Computed values

CN2NbZr2 (space group Cm, No. 8), Cm ordered phase, 67% dissimilar pairs
functional: PBEsol
energy per atom referenced to the Pm atomic arrangement: 0.894 meV atom⁻¹

ordered PbSe0.5Te0.5 (space group P2/m, No. 10), ordered variant in P2/m
functional: PBE
energy per atom referenced to the Pm atomic arrangement: 1.815 meV atom⁻¹

Al2RhRu (space group P2/m, No. 10), ordered variant in P4/mmm
functional: SevenNet-l3i5 (machine-learned potential)
energy per atom referenced to the Pm atomic arrangement: -0.330 meV atom⁻¹

Al2As2In2PSb (space group P1, No. 1), P1 ordered phase, 56% dissimilar pairs
functional: PBEsol
remark: doubtful: it includes the strain energy of another functional's geometry
energy per atom referenced to the Pm atomic arrangement: -1.323 meV atom⁻¹

ordered TaS0.5Se1.5 (space group Cm, No. 8)
functional: LDA
remark: doubtful: it includes the strain energy of another functional's geometry
energy per atom referenced to the Pm atomic arrangement: -0.622 meV atom⁻¹

ordered InSe0.5S0.5 (space group Pnma, No. 62)
functional: HSE06
remark: doubtful: it includes the strain energy of another functional's geometry
energy per atom referenced to the Pm atomic arrangement: -0.111 meV atom⁻¹

O5SbTa (space group P1, No. 1), P1 ordered phase, 67% dissimilar pairs
functional: PBE0
remark: doubtful: it includes the strain energy of another functional's geometry
energy per atom referenced to the Pm atomic arrangement: -12.31 meV atom⁻¹

In2GaAlSb4 (space group P1)
functional: PBE+D3
remark: doubtful: it includes the strain energy of another functional's geometry
energy per atom referenced to the Pm atomic arrangement: 0.285 meV atom⁻¹

GePdPtSi (space group Cc, No. 9)
functional: PBE
remark: doubtful: it includes the strain energy of another functional's geometry
energy per atom referenced to the Pm atomic arrangement: -9.552 meV atom⁻¹

CN2NbTa2 (space group Cm, No. 8), Cm ordered phase, 56% dissimilar pairs
functional: r2SCAN
remark: doubtful: it includes the strain energy of another functional's geometry
energy per atom referenced to the Pm atomic arrangement: -2.334 meV atom⁻¹

ordered GeS0.5Se0.5 (space group Pmn2_1, No. 31)
functional: PET-OMat-S (machine-learned potential)
remark: doubtful: it includes the strain energy of another functional's geometry
energy per atom referenced to the Pm atomic arrangement: 1.352 meV atom⁻¹

ordered Ga0.75Al0.25Sb (space group P1, No. 1), Cm ordered phase, 42% dissimilar pairs
functional: r2SCAN
remark: doubtful: it includes the strain energy of another functional's geometry
energy per atom referenced to the Pm atomic arrangement: -0.081 meV atom⁻¹

MgZnO2 (space group Pmn21)
functional: rigid-ion Morse (force field)
energy per atom referenced to the Pm atomic arrangement: -0.609 meV atom⁻¹

ordered PtS0.5Se1.5 (space group P1, No. 1)
functional: SevenNet-0 (machine-learned potential)
remark: doubtful: it includes the strain energy of another functional's geometry
energy per atom referenced to the Pm atomic arrangement: -0.568 meV atom⁻¹

ordered GeS0.25Se0.75 (space group Cm, No. 8)
functional: LDA
remark: doubtful: it includes the strain energy of another functional's geometry
energy per atom referenced to the Pm atomic arrangement: -0.452 meV atom⁻¹

AlGaInN4Sc (space group P1, No. 1), P1 ordered phase, 67% dissimilar pairs
functional: PET-OMAD-S (machine-learned potential)
energy per atom referenced to the Pm atomic arrangement: -3.627 meV atom⁻¹

Cd2SSe (space group Pmc21), Pmc21 order with 25% unlike pairs
functional: PET-MAD-S 1.6 (machine-learned potential)
energy per atom referenced to the Pm atomic arrangement: 1.905 meV atom⁻¹

Bi2SSb2Se3Te2 (space group R3m, No. 160)
functional: PBEsol+D3(BJ)
remark: doubtful: it includes the strain energy of another functional's geometry
energy per atom referenced to the Pm atomic arrangement: -0.683 meV atom⁻¹

C2HfTa (space group P2/m, No. 10), ordered variant in P2/m
functional: SCAN
remark: doubtful: it includes the strain energy of another functional's geometry
energy per atom referenced to the Pm atomic arrangement: -2.748 meV atom⁻¹

ordered Ga0.5Al0.5N (space group Pmn2_1, No. 31)
functional: LDA
energy per atom referenced to the Pm atomic arrangement: -0.278 meV atom⁻¹

ordered Ga0.75Al0.25As (space group Cc, No. 9)
functional: PET-OMat-S (machine-learned potential)
energy per atom referenced to the Pm atomic arrangement: 0.021 meV atom⁻¹

CaO6PbTiZr (space group Aem2, No. 39)
functional: HSE06
remark: doubtful: it includes the strain energy of another functional's geometry
energy per atom referenced to the Pm atomic arrangement: 4.757 meV atom⁻¹

ordered Sn0.25Ge0.75Se (space group P-1, No. 2)
functional: PET-OMat-S (machine-learned potential)
remark: doubtful: it includes the strain energy of another functional's geometry
energy per atom referenced to the Pm atomic arrangement: -1.506 meV atom⁻¹

HfMoO5 (space group Cm, No. 8), Cm ordered phase, 71% dissimilar pairs
functional: r2SCAN
energy per atom referenced to the Pm atomic arrangement: -44.28 meV atom⁻¹